Computed values

At the mBEEF level, intermetallic CrRh3 [Pm-3m] (+2% isotropic strain within the (001) plane) shows a density of states within about 0.2 eV of the Fermi level of 0.958 states/eV per atom, a mean Fermi velocity of 5.027 10⁵ m/s, a spin polarisation near the Fermi level of 24.04 % and a largest spin moment on one atom of 2.934 μB.
According to HSE06 hybrid DFT, LaRuSi2 [Cmcm] has an elastic Debye temperature of 433.3 K.
At the r2SCAN meta-GGA level, post-aragonite CaCO3 [Pmmn] (pressurized to 2 GPa) (remark: doubtful) shows a mean electron effective mass of 1.81 electron masses.
According to TASK, ordered In0.5Al0.25Ga0.25S [C2] (pressurized to 6 GPa) has a calculated band gap of 0.00 eV.